Calculated properties

Sc4AsBi3 (Cmmm, no. 65), neutral Bi vacancy defect (site 1 of 2), 32-atom simulation cell, with respect to the elemental phases; DFT-r2SCAN; defect formation energy 2.50 eV
VPt4SSe9 (P3m1), neutral Pt-on-Se antisite (site 9 of 9), 45-atom cell, from the pure elements; rVV10; defect formation energy 0.89 eV
Li2SnI4 (P-1, no. 2), neutral I vacancy defect (5-fold site), 35-atom simulation cell, with respect to the elemental phases; DFT-r2SCAN (remark: doubtful: it includes the strain energy of another functional's geometry); defect formation energy 2.20 eV
SrAlVO5 (C2/c, no. 15), neutral vanadium vacancy defect, 32-atom simulation cell, with respect to the elemental phases; r2SCAN+D3(BJ); defect formation energy 13.01 eV
MnAu14Ge (Amm2, no. 38), neutral Au vacancy defect (site 6 of 7), 32-atom simulation cell, with respect to the elemental phases; DFT-r2SCAN; defect formation energy 0.48 eV
Pb3SSe2 (P-1, no. 2), neutral Pb vacancy defect (site 1 of 4), 24-atom simulation cell, with respect to the elemental phases; PET-OMat-S (machine-learned potential); defect formation energy 2.00 eV
BeGaAlSe4 (I-4, no. 82), neutral Al vacancy defect, 56-atom simulation cell, with respect to the elemental phases; DFT-r2SCAN; defect formation energy 5.32 eV
SrGaBi (Pnma), neutral Bi vacancy, 24-atom cell, from the pure elements; DFT-PBEsol; defect formation energy 1.57 eV
Fe2Si3 (P-3m1, no. 164), neutral Si-on-Fe antisite, 30-atom host supercell, Si-rich regime; DFT-PBEsol; defect formation energy 0.21 eV
Cu7P (Fm-3m, no. 225), neutral P-on-Cu antisite (next to 10 Cu and 2 P), 32-atom host supercell, Cu-rich regime; DFT-r2SCAN; defect formation energy 0.63 eV
double perovskite Ba2MoNiO6 (Fm-3m), neutral Mo-on-Ni antisite, 40-atom cell, from the pure elements; optPBE-vdW (remark: not the ground state; doubtful: it includes the strain energy of another functional's geometry); defect formation energy -1.82 eV
SrBeSbH (P3m1, no. 156), neutral Sr vacancy defect, 72-atom simulation cell, with respect to the elemental phases; DFT-PBEsol (remark: doubtful); defect formation energy 4.87 eV
TaNbW2Se8 (P3m1, no. 156), neutral Se vacancy defect (site 1 of 8), 36-atom simulation cell, with respect to the elemental phases; OFR2 (remark: doubtful: it includes the strain energy of another functional's geometry); defect formation energy 2.49 eV
TiPdNi4 (F-43m, no. 216), neutral C interstitial, 24-atom simulation cell, with respect to the elemental phases; DFT-PBEsol; defect formation energy 1.69 eV
InGa3P3As (Cm, no. 8), neutral P-on-Ga antisite (site 1 of 4), 32-atom simulation cell, with respect to the elemental phases; r2SCAN+D4+SOC (remark: doubtful: it includes the strain energy of another functional's geometry); defect formation energy 2.99 eV
La2Ir4CoAs3 (P-4m2), neutral Ir vacancy (site 1 of 3), 30-atom cell, from the pure elements; DFT-r2SCAN; defect formation energy 0.38 eV
Zr4AlC2Sb (P-6m2), neutral Al-on-Sb antisite, 32-atom cell, from the pure elements; DFT-PBEsol; defect formation energy 0.23 eV
Rh2PdSi2 (P4/mbm, no. 127), neutral C interstitial, 30-atom simulation cell, with respect to the elemental phases; mBEEF (remark: doubtful: it includes the strain energy of another functional's geometry); defect formation energy 3.38 eV
TiNbZn4 (F-43m, no. 216), neutral Zn vacancy defect, 24-atom simulation cell, with respect to the elemental phases; GAM (remark: doubtful: it includes the strain energy of another functional's geometry); defect formation energy 2.26 eV
Bi4Sb2Se3Te6 (P3m1), neutral Bi vacancy (site 1 of 4), 45-atom cell, from the pure elements; MACE-MPA-0+D3(BJ) (machine-learned potential); defect formation energy 1.75 eV
Zn3GaO4 (I-42m, no. 121), neutral H interstitial, 32-atom simulation cell, with respect to the elemental phases; DFT (LDA) (remark: doubtful: it includes the strain energy of another functional's geometry); defect formation energy 0.18 eV
matlockite-type BaFI, neutral F self-interstitial, 24-atom simulation cell, with respect to the elemental phases; DFT-PBEsol; defect formation energy -1.20 eV
MgZr9In2 (P4/mmm, no. 123), neutral N interstitial, 24-atom simulation cell, with respect to the elemental phases; SOGGA11 (remark: doubtful: it includes the strain energy of another functional's geometry); defect formation energy -3.29 eV
La2MnPt3As4 (P-4m2, no. 115), neutral As vacancy defect (site 3 of 3), 30-atom simulation cell, with respect to the elemental phases; DFT-r2SCAN (remark: not the ground state); defect formation energy 2.44 eV